DFT results

Within r2SCAN+rVV10, a neutral As-on-S antisite defect in AsLaS (Pnma) (48-atom host supercell, chemical potentials taken from the elemental phases) is found to have an E$_{form}$ of 3.17 eV.
Neutral Oᵢ in trigonal Rb₂LiAlH₆ (No. 164) (60-atom supercell, elemental reference states) was studied in MACE-MPA-0+D3(BJ) (machine-learned potential), where its E$_{form}$ equals -3.96 eV.
A neutral Li vacancy in LiCa2RuO6 (P21/c) (40-atom cell, from the pure elements) was studied in optPBE-vdW (remark: doubtful: it includes the strain energy of another functional's geometry), where its E$_{form}$ equals 4.57 eV.
Within DFT-HSE06, a neutral vacant Pt site in BaPtZn (P6$_{3}$/mmc) (36-atom host supercell, chemical potentials taken from the elemental phases) (remark: doubtful: it includes the strain energy of another functional's geometry) is found to have an E$_{form}$ of 1.89 eV.
Within r2SCAN+SOC, a neutral vacant N site (site 5 of 5) in CN$_{5}$Nb$_{5}$W (Cm) (36-atom host supercell, chemical potentials taken from the elemental phases) (remark: doubtful: it includes the strain energy of another functional's geometry) is found to have an E$_{form}$ of 2.93 eV.
A neutral vacant Mo site in HfMoZnZr (F$\bar{4}$3m) (32-atom host supercell, chemical potentials taken from the elemental phases) was studied in PET-OMat-S (machine-learned potential), where its E$_{form}$ equals 0.72 eV.
A neutral Al-on-P antisite in Ga2AlN2P (Imm2) (30-atom cell, from the pure elements) was studied in DFT-HSE06, where its E$_{form}$ equals 3.11 eV.
A neutral vacant Al site in Al$_{2}$AsGa$_{2}$P$_{3}$ (C2) (32-atom host supercell, chemical potentials taken from the elemental phases) was studied in DFT-PBEsol, where its E$_{form}$ equals 4.42 eV.
Within AM05, a neutral vacant Co site in Al$_{2}$CoTi (P4/mmm) (32-atom host supercell, chemical potentials taken from the elemental phases) (remark: doubtful: it includes the strain energy of another functional's geometry) is found to have an E$_{form}$ of 1.19 eV.
Within DFT-PBEsol, a neutral Ru-on-As antisite defect in ThCr2Si2-type As$_{2}$BaRu$_{2}$ (25-atom host supercell, chemical potentials taken from the elemental phases) is found to have an E$_{form}$ of 4.28 eV.
Within DFT-PBEsol, a neutral Ir-on-Ni antisite defect (site 6 of 7) in GaIrNi$_{14}$ (Amm2) (48-atom host supercell, chemical potentials taken from the elemental phases) is found to have an E$_{form}$ of 0.51 eV.
Within rVV10, a neutral Nb-on-Mo antisite (next to 8 Mo) in Ti2NbMo5 (I4/mmm) (32-atom cell, from the pure elements) (remark: doubtful: it includes the strain energy of another functional's geometry) is found to have an E$_{form}$ of 0.22 eV.
Within SCAN, a neutral vacant Ge site (site 3 of 15) in CGe$_{15}$ (P1) (32-atom cell, Ge-rich growth conditions) (remark: doubtful: it includes the strain energy of another functional's geometry) is found to have an E$_{form}$ of 2.22 eV.
Within PET-MAD-S 1.6 (machine-learned potential), neutral interstitial Sn in Pt$_{2}$S$_{3}$Se$_{5}$Sn$_{2}$ (P3m1) (48-atom host supercell, chemical potentials taken from the elemental phases) (remark: doubtful: it includes the strain energy of another functional's geometry) is found to have an E$_{form}$ of 1.09 eV.
Neutral H at an interstitial site in CoNi$_{2}$Rb$_{2}$S$_{4}$ (Fmmm) (36-atom host supercell, chemical potentials taken from the elemental phases) was studied in DFT-PBEsol, where its E$_{form}$ equals 0.06 eV.
Within BLYP+D3(BJ), a neutral vacant P site in CuK$_{2}$P (Cmcm) (32-atom host supercell, chemical potentials taken from the elemental phases) (remark: doubtful: it includes the strain energy of another functional's geometry) is found to have an E$_{form}$ of 4.19 eV.
Within DFT (LDA), a neutral vacant Al site (site 2 of 2) in Al$_{3}$As$_{5}$Ga$_{2}$ (C2) (40-atom host supercell, chemical potentials taken from the elemental phases) (remark: doubtful: it includes the strain energy of another functional's geometry) is found to have an E$_{form}$ of 4.36 eV.
Within DFT-r2SCAN, a neutral vacant Ti site in Al$_{2}$MnTi (P4/mmm) (32-atom host supercell, chemical potentials taken from the elemental phases) is found to have an E$_{form}$ of 1.79 eV.
A neutral Pd vacancy in TiPdNiGa (F-43m) (32-atom cell, from the pure elements) was studied in DFT-r2SCAN, where its E$_{form}$ equals 1.07 eV.
Neutral interstitial Zn in STe$_{2}$Zn$_{3}$ (C222) (24-atom host supercell, chemical potentials taken from the elemental phases) was studied in DFT-r2SCAN, where its E$_{form}$ equals 1.88 eV.
Neutral interstitial N in BaCaIr$_{2}$N$_{2}$ (P$\bar{4}$m2) (24-atom host supercell, chemical potentials taken from the elemental phases) was studied in r2SCAN+SOC (remark: doubtful: it includes the strain energy of another functional's geometry), where its E$_{form}$ equals 1.15 eV.
Within DFT-PBEsol, a neutral vacant Pd site in Mo$_{2}$PdV$_{3}$ (P4/mmm) (24-atom host supercell, chemical potentials taken from the elemental phases) is found to have an E$_{form}$ of 2.39 eV.
Within DFT-r2SCAN, a neutral vacant Sn site (site 1 of 2) in AgPd$_{15}$Sn$_{4}$ (P4/mmm) (40-atom host supercell, chemical potentials taken from the elemental phases) is found to have an E$_{form}$ of 3.26 eV.
A neutral vacant Pd site in Ba$_{4}$Br$_{2}$PdPt (P2/m) (32-atom host supercell, chemical potentials taken from the elemental phases) was studied in N12 (remark: doubtful: it includes the strain energy of another functional's geometry), where its E$_{form}$ equals 0.85 eV.
Within DFT-PBEsol, neutral interstitial Pt in Pt$_{5}$ScSi (P4/mmm) (28-atom host supercell, chemical potentials taken from the elemental phases) is found to have an E$_{form}$ of 3.05 eV.
Within DFT-HSE06, a neutral vacant Au site (next to 10 Au and 2 Pt) in Au$_{7}$Pt (Fm$\bar{3}$m) (32-atom cell, Au-rich growth conditions) (remark: doubtful: it includes the strain energy of another functional's geometry) is found to have an E$_{form}$ of 0.82 eV.
A neutral vacant C site (next to 3 Mo and 3 Ta) in C$_{2}$MoTa$_{3}$ (P3m1) (24-atom host supercell, chemical potentials taken from the elemental phases) was studied in AM05 (remark: doubtful: it includes the strain energy of another functional's geometry), where its E$_{form}$ equals 2.75 eV.
Within DFT-r2SCAN, a neutral vacant O site in Ca$_{2}$FeLaO$_{6}$ (R$\bar{3}$) (40-atom host supercell, chemical potentials taken from the elemental phases) (remark: not the ground state) is found to have an E$_{form}$ of 1.86 eV.
Within DFT-PBEsol, a neutral Ga-on-Pt antisite in Rh6PtGa (C2/m) (32-atom cell, from the pure elements) is found to have an E$_{form}$ of -1.31 eV.
Within DFT-PBEsol, neutral Li at an interstitial site in F$_{6}$FrOs (R$\bar{3}$) (24-atom host supercell, chemical potentials taken from the elemental phases) (remark: doubtful) is found to have an E$_{form}$ of -2.44 eV.
A neutral vacant Li site in IrKLi$_{6}$O$_{6}$ (R$\bar{3}$m) (28-atom host supercell, chemical potentials taken from the elemental phases) was studied in optB88-vdW (remark: doubtful: it includes the strain energy of another functional's geometry), where its E$_{form}$ equals 2.99 eV.
Within DFT-PBEsol, a neutral Cu-on-Zn antisite defect in AuCu$_{2}$Zn (P4/mmm) (32-atom host supercell, chemical potentials taken from the elemental phases) is found to have an E$_{form}$ of 0.32 eV.